Calculated properties

According to transition-state theory on rev-vdW-DF2//r²SCAN+rVV10, the reaction triazole → C2H2N3* + H* (by N-H scission, opening one of the surface's Si-N bonds; triazole = 1,2,4-triazole) on amorphous Si3N4 with 4.3 NH2 and 4.3 NH per nm² (1.16 nm² cell, gas at 10 Pa) (remark: this method missed its lab check on sticking probabilities; a lower path may exist; an unconfirmed saddle; its edge-sharing tetrahedra may be unusually reactive; one patch of a glass that a learned potential made; the product can fall back, so it assumes a further step that takes 1 s; the slab has a lower form; with estimated vibrations) has a log10 of the net rate per site in s⁻¹, ignoring competing reactions (150 °C) of -4.2, a log10 of the net rate per site in s⁻¹, ignoring competing reactions (250 °C) of -6.0, a log10 of the net rate per site in s⁻¹, ignoring competing reactions (350 °C) of -7.3 and a log10 of the net rate per site in s⁻¹, ignoring competing reactions (450 °C) of -8.2. At the ωB97X-D3(BJ) level, gaseous Cl2 (name: chlorine) shows a zero-point energy of 0.036 eV and a harmonic wavenumber of 587 cm-1. At the transition-state theory with Eckart tunneling on PBE0-D3(BJ)//ωB97X-D3(BJ) level, the gas-phase reaction HCl + Si(OCH3)(OSiH3)3 → CH3OH + SiCl(OSiH3)3 (second reactant: a molecular model of a methoxy group; surface modeled: silica) (remark: not checked against measurements) shows a log10 of the rate constant in cm³ molecule⁻¹ s⁻¹ (100 °C, high-pressure limit) of -24.8, a log10 of the rate constant in cm³ molecule⁻¹ s⁻¹ (200 °C, high-pressure limit) of -22.7, a log10 of the rate constant in cm³ molecule⁻¹ s⁻¹ (300 °C, high-pressure limit) of -21.2 and a log10 of the rate constant in cm³ molecule⁻¹ s⁻¹ (400 °C, high-pressure limit) of -20.2. At the transition-state theory on r²SCAN+rVV10 level, the reaction GeH4(g) → GeH3* + H* (dissociative adsorption; GeH3 goes to the P atom and H to the Si atom) at the two atoms of one dimer (bare Si and bare P) on clean Si(001)-2×1 (2.36 nm² cell) (remark: this method missed its lab check on barriers) shows a log10 of the rate of crossing the barrier in s⁻¹ (from the gas at 1 Torr, per free site, 400 °C) of 1.3, a log10 of the rate of crossing the barrier in s⁻¹ (from the gas at 1 Torr, per free site, 600 °C) of 1.7, a log10 of the rate of crossing the barrier in s⁻¹ (from the gas at 1 Torr, per free site, 800 °C) of 2.0 and a log10 of the rate of crossing the barrier in s⁻¹ (from the gas at 1 Torr, per free site, 1000 °C) of 2.3. According to a mean-field microkinetic model on r²SCAN+rVV10//rev-vdW-DF2 (worse than guessing on published processes), ruthenium thermal ALD on the Ru(10-11) surface by alternating RuO4 and CH3OH pulses (doses: 10 Pa for 2 s then 100 Pa for 10 s, with 5 s purges) (remark: this model missed its lab check; no growth of Ru, with solid RuO2 favoured; that may be false, as this functional puts deposition too far uphill) has a net Ru growth per cycle (100 °C) of 0.00 atoms/nm², a net Ru growth per cycle (200 °C) of 0.00 atoms/nm², a net Ru growth per cycle (300 °C) of 0.00 atoms/nm² and a net Ru growth per cycle (400 °C) of 0.084 atoms/nm². At the B2GP-PLYP-D3(BJ)//ωB97X-D3(BJ) level, the gas-phase dissociative ionization e⁻ + BH3(OMe2) → BH2(OMe2)⁺ + H + 2 e⁻ (remark: not checked against measurements) shows a thermochemical threshold energy at 0 K of 9.16 eV. At the scalar-relativistic CCSD(T) level, an isolated pair of neutral I and Tl atoms (lowest electronic state found, relative to the separate atoms) (remark: not checked against measurements) shows an interaction energy (1 Å apart) of 377.6 eV and an interaction energy (1.1 Å apart) of 241.9 eV. At the hybrid DFT (HSE06) level, Ge_ad on free-standing ML 2H-WSe2 (remark: such sites, shapes and spins missed their lab check) shows a height of the Ge atom above the sheet's outer atomic plane (charge +1) of 1.98 Å, a Bader charge of the Ge atom (charge +1) of 0.58 e, a net spin moment (charge 0) of 2 μB, a distance from the Ge atom to its nearest neighbour, Se (charge 0) of 2.50 Å, a height of the Ge atom above the sheet's outer atomic plane (charge 0) of 2.47 Å and a Bader charge of the Ge atom (charge 0) of 0.12 e. According to r²SCAN+rVV10 on rescaled rev-vdW-DF2 geometries, Ir(100) with one Ir atom 1.8 Å below the surface replaced by C (carbon relaxes away from the ideal site) (remark: the same calculation in rev-vdW-DF2 missed its lab check on pure metals; the real surface reconstructs, unlike this one) has a substitution energy (C taken from gaseous CH4 minus 2 H2, Ir returned to solid Ir) of 1.94 eV and a segregation energy (from the like site 3.8 Å deep, negative if this site is favored) of -2.68 eV. At the DD-r²SCAN level, interstitial W in wurtzite GaN (P63mc) (net spin 0 μB at charge +6 and 1 μB at charge +5, in a metastable form at charge +5) (remark: the same atoms are lower as another defect; an unsure charge correction) shows a mass-weighted displacement ΔQ between the charge states (+6/+5) of 2.56 amu^½ Å and a largest displacement of an atom between the charge states (+6/+5) of 0.14 Å. According to transition-state theory on r²SCAN+rVV10, the reaction HfCl4 → HfCl3* + Cl* at a full inhibitor layer of trimethoxy(propyl)silane (bound by Si(nPr)(OMe)3 → SiC5H13O2* + CH2O* + ½ H2; 2.0 per nm²), less one molecule per cell, on clean W(110) (surface cell area 1.48 nm², p = 10 Pa) (remark: not checked against measurements; the product can fall back, so it assumes a further step that takes 1 s; the reference layer relaxed to a lower form; with estimated vibrations) has a log10 of the net rate per site in s⁻¹, ignoring competing reactions (150 °C) of 3.9, a log10 of the net rate per site in s⁻¹, ignoring competing reactions (250 °C) of 3.5 and a log10 of the net rate per site in s⁻¹, ignoring competing reactions (350 °C) of 3.1. According to LDA on r²SCAN+rVV10 geometries, a free-standing (001) film of 6 cation layers cut from anatase (I41/amd) TiO2 (at +2% biaxial strain, bare) (remark: not checked against measurements; these methods wrongly put other TiO2 phases below rutile) has an energy relative to the bulk rutile (P42/mnm) phase without strain of 432.4 meV per cation and an energy of the equally strained crystal that it was cut from relative to the bulk rutile (P42/mnm) phase without strain of 12.4 meV per cation. At the RPBE//rev-vdW-DF2 level, the reaction SiHBr2* → SiBr2* + H* on Si-terminated C49-TiSi2(021) (axes a < c < b) (remark: not checked against measurements) shows a reaction energy (each species adsorbed separately) of -0.29 eV. At the DD-PBE0 level, chlorine incorporated in place of oxygen in an amorphous oxide of In, Ga and Zn in the atomic ratio 10:1:1 (O site originally coordinated by Ga (1.84 Å) and two In (2.04, 2.14 Å), EF at the CBM, referenced to ½Cl2 and ½O2) (remark: a learned potential made the glass; not checked against measurements; one site in one model; the ion has left its site, so it's more like an interstitial near a neutral vacancy; includes a lasting rearrangement of the glass) shows a formation energy (charge -1) of 2.28 eV. According to PBE0-D3(BJ)//ωB97X-D3(BJ), gaseous AcOEt (name: ethyl acetate) (remark: not checked against measurements; the ion is at best metastable) has an adiabatic electron affinity (the anion is in loosely held pieces) of -0.29 eV. According to HSE06 ΔSCF, an Al atom (bonded to 4 O at 1.73 to 1.84 Å; 3.1 Å from the defect's centre; 2.9 Å into the amorphous Al2O3 from the interface) at interstitial H (charge -1; 2.2 Å into the amorphous Al2O3 from the interface) in a stack of Al2O3 on SiO2 (both amorphous) (remark: atoms' shifts narrowly missed their lab check; one small model of the interface; includes a wider rearrangement of the stack; the frozen core made Al's shifts 12% off in test molecules) has a core-level Al 2p binding-energy shift (relative to the same atom without the defect) of 0.22 eV. According to ωB97M-V//ωB97X-D3(BJ), the gas-phase dissociative ionization e⁻ + IrCl2Br2 → IrClBr2⁺ + Cl + 2 e⁻ (remark: not checked against measurements; a ground state's spin is unsure) has a thermochemical threshold energy at 0 K of 11.61 eV. At the HSE06 on r²SCAN geometries level, a Zn atom (bonded to 4 O; 2.31 Å from the defect) at an O vacancy (charge +2; the missing O was bonded to 1 In and 3 Zn; nearest metals Zn at 2.0 Å, Zn at 2.3 Å, In at 2.6 Å, Zn at 2.7 Å and Zn at 3.3 Å) in amorphous In-Zn oxide (In:Zn = 1:3) (remark: such values missed their lab check; a learned potential made the glass) shows a quadrupole coupling C_Q of ⁶⁷Zn of 41.4 MHz. According to r²SCAN ΔSCF, the (C_S–C_S) defect complex in 2H-molybdenum disulfide (2H polytype, at the measured lattice, charge 0, atom: S with 3 Mo at 2.40 to 2.41 Å, 3.2 Å from the defect) (remark: such values missed their lab check, which had only other elements) has a core-level S 2p binding-energy shift (relative to the perfect crystal) of -0.22 eV, an initial-state part of the S 2p shift (relative to the perfect crystal) of -0.17 eV and a final-state (screening) part of the S 2p shift (relative to the perfect crystal) of -0.05 eV. At the rev-vdW-DF2//PBE0-D3(BJ) level, the gas-phase reaction SiBr2(CH3)2 → C2H6 + SiBr2 (remark: not checked against measurements) shows a reaction enthalpy at 298 K of 179.7 kJ/mol. At the transition-state theory on rev-vdW-DF2//r²SCAN+rVV10 (no better than guessing on published processes) level, the initial uptake of (cyclopentadienyl)tris(dimethylamido)hafnium after the inhibitor aniline (100 Pa; a layer with a one-molecule gap in each cell wherever it stays) on bare W(110) versus amorphous SiO2 with 4.1 OH per nm² (precursor at 10 Pa) (remark: this method missed its lab check on sticking probabilities; first steps on ideal surfaces, not a film's selectivity; one patch of a glass that a learned potential made; the slab has a lower form; this approach missed its lab check on selectivity; uptake on W(110) may be too high) shows a log10 of the uptake rate on W(110) over that on SiO2 (150 °C) of 0.0, a log10 of the uptake rate on W(110) over that on SiO2 (250 °C) of 0.0 and a log10 of the uptake rate on W(110) over that on SiO2 (350 °C) of -0.4. At the CCSD(T)//ωB97X-D3(BJ) level, the gas-phase dissociative electron attachment e⁻ + SnMe(SiH3) → Sn(SiH3) + CH3⁻ (remark: not checked against measurements) shows a thermochemical threshold energy at 0 K of 2.22 eV. At the r²SCAN+rVV10 level, a van der Waals stack of 3 MoSe2 monolayers arranged as AbA CaC AcA (stacking sequence read from the bottom up, capital letters denote anions) shows a spacing between the facing atomic planes of layers 1 and 2 (from the bottom) of 3.248 Å and a spacing between the facing atomic planes of layers 2 and 3 (from the bottom) of 3.249 Å. According to transition-state theory on rev-vdW-DF2//r²SCAN+rVV10, the reaction C2H5S* + H2 → EtSH + H* at a full inhibitor layer of ethanethiol (bound by EtSH → C2H5S* + ½ H2; 5.9 per nm²) on clean Mo(110) (surface cell area 1.54 nm², p = 10 Pa) (remark: r2SCAN+rVV10 missed its lab check on layers' densities and losses; a higher saddle may lie on the way; an unconfirmed saddle; the loss may only thin the layer; with estimated vibrations) has a log10 of the net rate per site in s⁻¹, ignoring competing reactions (150 °C) of -10.2, a log10 of the net rate per site in s⁻¹, ignoring competing reactions (250 °C) of -6.9, a log10 of the net rate per site in s⁻¹, ignoring competing reactions (350 °C) of -4.8 and a log10 of the net rate per site in s⁻¹, ignoring competing reactions (450 °C) of -3.5. According to r²SCAN on r²SCAN+rVV10 geometries, a vacancy of N at the 180° domain wall on (21-30) in wurtzite AlN (an IDB* with a kink every 2½ cells, whose step moves those kinks, at -2% biaxial strain across the polar axis, charge +1, one defect per 81 Å² of wall) (remark: not checked against measurements; uncorrected for its images' field, which can attract the wall) has a binding energy to the wall (positive if they attract) of 0.274 eV and a size of its energy difference between the two domains of 0.000 eV. At the rev-vdW-DF2 level, one Pd atom on free-standing pristine monolayer 1H-TaS2 (remark: the same calculation in r2SCAN+rVV10 missed its lab check) shows a binding energy (at its deepest site, against the free atom, positive if bound) of 3.13 eV, an energy relative to the free atom (at the transition state for passing through) of 0.07 eV, an energy relative to bulk Pd (at its deepest site) of 0.89 eV and an energy relative to bulk Pd (at the transition state for passing through) of 4.09 eV. At the harmonic transition-state theory on optB88-vdW//rev-vdW-DF2 level, *SiCl2I → *SiCl2 + *I on the Co/Si-terminated CoSi(100) facet (remark: the same calculation in rev-vdW-DF2 missed its lab check on barriers) shows a log10 of the forward rate constant in s⁻¹ (200 °C) of 11.2, a log10 of the forward rate constant in s⁻¹ (300 °C) of 11.6, a log10 of the forward rate constant in s⁻¹ (400 °C) of 11.8 and a log10 of the backward rate constant in s⁻¹ (300 °C, per site at unit coverages) of 13.1. At the PBEsol ΔSCF on r²SCAN+rVV10 geometries level, an O atom (bonded to C, and to Si of the surface) of intact adsorbed acetone on dried amorphous SiO2, with strained, exposed Si and 1.4 free OH per nm² (coverage 0.69 per nm²) (remark: not checked against measurements; one small patch, and a learned potential made the glass; the surface is metastable, as it has a lower form; at best metastable, as a reacted form is lower; less sure, as electrons probably drifted into a level that the hole pulls down) shows a core-level O 1s binding-energy shift (relative to O bonded to C in gaseous acetone) of 2.43 eV. At the hybrid DFT (HSE06) level, the point defect B_i in GaAl7N8 (Cm, No. 8) (chemically ordered alloy) (remark: a lower state may be missing; this method missed its lab check) shows a highest stable charge of 3 e and a lowest stable charge of -1 e. At the DFT (r2SCAN) level, an O atom (neighbours Ga at 1.92 Å (which has 3 O), Ga at 2.02 Å (5 O), In at 2.19 Å (6 O), In at 2.22 Å (6 O); 2.96 Å from the defect) at an O vacancy (charge +1; the missing O was bonded to 1 In, 1 Ga and 1 Zn; nearest metals Ga at 1.7 Å, Zn at 1.9 Å, In at 2.1 Å, In at 3.2 Å and Ga at 3.3 Å) in a-InGaZnO (In:Ga:Zn = 4:2:3) (remark: a learned potential made the glass; this form is never the stable one in HSE06) shows a net s spin on the atom (in its PAW sphere) of 0.004 electrons and a net p spin on the atom (in its PAW sphere) of 0.033 electrons. According to binary-encounter-Bethe (BEB) theory on Hartree-Fock orbitals with an ωB97M-V threshold, gaseous Sn(nBu)Cl3 (name: butyltrichlorotin) (remark: not checked against measurements) has a total electron-impact ionization cross section at 12 eV of 0.180 Å², a total electron-impact ionization cross section at 15 eV of 2.08 Å², a total electron-impact ionization cross section at 20 eV of 7.36 Å², a total electron-impact ionization cross section at 30 eV of 14.9 Å², a total electron-impact ionization cross section at 50 eV of 21.1 Å² and a total electron-impact ionization cross section at 70 eV of 22.3 Å². At the DFT (r2SCAN) level, an O atom (neighbours Ga at 1.84 Å (which has 3 O), Zn at 2.11 Å (5 O), In at 2.17 Å (5 O), In at 2.35 Å (5 O); 2.35 Å from the defect) at an O vacancy (charge +1; the missing O was bonded to 1 In, 2 Ga and 1 Zn; nearest metals Ga at 1.9 Å, Zn at 2.0 Å, In at 2.3 Å, Ga at 2.5 Å and Ga at 3.1 Å) in a-InGaZnO (In:Ga:Zn = 1:2:1) (remark: not checked against measurements; a learned potential made the glass; this form is never the stable one in HSE06) shows an isotropic ¹⁷O hyperfine coupling of -67.4 MHz, a principal ¹⁷O hyperfine value (smallest in size) of -52.6 MHz, a principal ¹⁷O hyperfine value (middle in size) of -53.0 MHz and a principal ¹⁷O hyperfine value (largest in size) of -96.6 MHz.